{"formula": "gaseous FeBr(CO)3", "case": "name: bromotricarbonyliron", "xc": "CCSD(T)//ωB97X-D3(BJ)", "remark": "not checked against measurements; a ground state's spin is unsure; spin-contaminated", "AEA [eV]": 2.78}
{"formula": "hydroxylated α-Al2O3(1-102), with 4.1 terminal OH and 4.1 bridging OH per nm²", "case": "ordered monolayer of the silanetriol C18H40O3Si (O-H* + R-Si(OH)3 → O-Si(OH)2R* + H2O, R = octadecyl), 4.11 molecules per nm², 1 per cell", "xc": "r²SCAN+rVV10 on rev-vdW-DF2 geometries", "remark": "this kind of calculation missed its lab check; such changes were mostly too negative; the silanes aren't cross-linked", "ΔWF upon coating (vacuum-level offset, band bending not included) [eV]": -0.12}